Calculated properties

## tetragonal (P42/nmc) ZrO2 with Nb on 12.5% of the cation sites and N on 6.25% of the anion sites, stress-free, one quasi-random Zr28Nb4O60N4 cell
r2SCAN+rVV10 results
remark: not checked against measurements
shortest pseudocubic lattice parameter: 5.076 Å
length of the middle pseudocubic axis: 5.080 Å
largest pseudocubic lattice parameter: 5.218 Å

## O-deficient, Sr-doped monoclinic Hf0.5Zr0.5O2 (P21/c), 3.12% of cation sites holding Sr and 1.56% of O sites empty for charge neutrality, -3% biaxial strain relative to the polar phase's (001) plane, lowest-energy orientation for this phase, one Zr16Hf15SrO63 SQS cell
r2SCAN+rVV10 results
remark: not checked against measurements
shortest pseudocubic lattice parameter: 4.895 Å
length of the middle pseudocubic axis: 5.104 Å
largest pseudocubic lattice parameter: 5.404 Å

## tetragonal (P42/nmc) phase of HfO2 doped with Nd on 6.25% of cation sites, with 1.56% of the O sites vacant for charge compensation, +2% biaxial strain relative to the polar phase's (111) plane, lowest-energy orientation for this phase, one Hf30Nd2O63 SQS cell
r2SCAN+rVV10 results
remark: not checked against measurements; the tetragonal cell is distorted, and is tetragonal only on average
shortest pseudocubic lattice parameter: 5.113 Å
length of the middle pseudocubic axis: 5.154 Å
largest pseudocubic lattice parameter: 5.184 Å

## Ge-doped monoclinic ZrO2 (P21/c) with 3.12% of cation sites substituted, stress-free, Zr31GeO64 SQS supercell, one configuration
r²SCAN results
remark: not checked against measurements
shortest pseudocubic lattice parameter: 5.148 Å
length of the middle pseudocubic axis: 5.194 Å
largest pseudocubic lattice parameter: 5.351 Å

## tetragonal Hf0.5Zr0.5O2:Ti (P42/nmc, Ti at 18.8% of cations), stress-free, Hf13Zr13Ti6O64 SQS supercell, one configuration
LDA results
remark: not checked against measurements; the tetragonal cell is distorted, and is tetragonal only on average
shortest pseudocubic lattice parameter: 4.983 Å
length of the middle pseudocubic axis: 4.989 Å
largest pseudocubic lattice parameter: 5.149 Å

## yttrium-doped monoclinic HfO2 (P21/c) with a dopant cation fraction of 12.5%, compensating oxygen vacancies at a site fraction of 3.12% and the dopants filling neighboring cation planes one by one along the polar phase's c direction, relaxed lattice, Hf28Y4O62 simulation cell
r2SCAN+rVV10 results
remark: not checked against measurements
shortest pseudocubic lattice parameter: 5.127 Å
length of the middle pseudocubic axis: 5.190 Å
largest pseudocubic lattice parameter: 5.283 Å

## non-polar orthorhombic (Pbcn) HfO2 with B on 12.5% of the cation sites and compensating vacancies on 3.12% of the O sites, stress-free, one quasi-random Hf28B4O62 cell
r²SCAN results
remark: not checked against measurements
shortest pseudocubic lattice parameter: 4.852 Å
length of the middle pseudocubic axis: 5.172 Å
largest pseudocubic lattice parameter: 5.760 Å

## (Y, Nb):ZrO2, antipolar orthorhombic Pbca, Y/(all cations) = 6.25%, Nb/(all cations) = 6.25%, 0% biaxial strain relative to the polar phase's (001) plane, lowest-energy orientation for this phase, one Zr28Y2Nb2O64 SQS cell
r²SCAN results
remark: not checked against measurements
shortest pseudocubic lattice parameter: 5.053 Å
length of the middle pseudocubic axis: 5.080 Å
largest pseudocubic lattice parameter: 5.293 Å

## orthorhombic antipolar Hf0.5Zr0.5O2 (space group No. 61, Pbca) containing zinc on 9.38% of its cation sites and charge-balancing oxygen vacancies on 4.69% of its O sites, stress-free, Zr15Hf14Zn3O61 SQS supercell, one configuration
r2SCAN+rVV10 results
remark: not checked against measurements
shortest pseudocubic lattice parameter: 5.040 Å
length of the middle pseudocubic axis: 5.105 Å
largest pseudocubic lattice parameter: 5.173 Å

## La+Ta co-substituted Hf0.5Zr0.5O2 with the tetragonal P42/nmc structure (cation-site fractions: 6.25% La, 6.25% Ta), stress-free, Hf14Zr14La2Ta2O64 SQS supercell, one configuration
PBEsol results
remark: not checked against measurements
shortest pseudocubic lattice parameter: 5.091 Å
length of the middle pseudocubic axis: 5.106 Å
largest pseudocubic lattice parameter: 5.192 Å

## tetragonal (P42/nmc) ZrO2 with Y on 6.25% of the cation sites and compensating vacancies on 1.56% of the O sites, with the dopants filling adjacent cation planes in turn, normal to the polar phase's b axis, stress-free, Zr30Y2O63 cell
r²SCAN results
shortest pseudocubic lattice parameter: 5.111 Å
length of the middle pseudocubic axis: 5.113 Å
largest pseudocubic lattice parameter: 5.209 Å

## t-Hf0.5Zr0.5O2 (P42/nmc), -1% biaxial strain relative to the polar phase's (101) plane, lowest-energy orientation for this phase, one Hf16Zr16O64 SQS cell
r²SCAN results
remark: not checked against measurements
shortest pseudocubic lattice parameter: 5.000 Å
length of the middle pseudocubic axis: 5.092 Å
largest pseudocubic lattice parameter: 5.224 Å

## t-HfO2 (P42/nmc), on a (011) polar-phase template at -1% epitaxial strain, each phase in its own minimum-energy orientation
PBEsol results
remark: not checked against measurements; the tetragonal cell is distorted, and is tetragonal only on average
shortest pseudocubic lattice parameter: 5.093 Å
length of the middle pseudocubic axis: 5.093 Å
largest pseudocubic lattice parameter: 5.176 Å

## monoclinic (P21/c) Hf0.5Zr0.5O2 with Be on 3.12% of the cation sites and compensating vacancies on 1.56% of the O sites, clamped to the polar phase's (001) plane at +2% biaxial strain, in its own lowest orientation, one quasi-random Zr16Hf15BeO63 cell
r2SCAN+rVV10 results
remark: not checked against measurements
shortest pseudocubic lattice parameter: 5.126 Å
length of the middle pseudocubic axis: 5.139 Å
largest pseudocubic lattice parameter: 5.349 Å

## monoclinic (P21/c) Hf0.5Zr0.5O2 with Al on 6.25% of the cation sites and compensating vacancies on 1.56% of the O sites, stress-free, one quasi-random Hf15Zr15Al2O63 cell
LDA results
remark: not checked against measurements
shortest pseudocubic lattice parameter: 5.064 Å
length of the middle pseudocubic axis: 5.121 Å
largest pseudocubic lattice parameter: 5.227 Å

## antipolar orthorhombic (Pbca) ZrO2 with Sr on 6.25% of the cation sites and compensating vacancies on 3.12% of the O sites, with the dopants filling adjacent cation planes in turn, normal to the polar phase's b axis, relaxed lattice, Zr30Sr2O62 simulation cell
r²SCAN results
remark: not checked against measurements
shortest pseudocubic lattice parameter: 5.061 Å
length of the middle pseudocubic axis: 5.155 Å
largest pseudocubic lattice parameter: 5.302 Å